Formula; Symmetry; System; Method; Formation energy [eV per atom]
Cu2.25Ag0.75AsS4; Pmn21; random alloy; r2SCAN; -0.23
infinite-layer LaNiO₂; -; -; r2SCAN+U; -2.44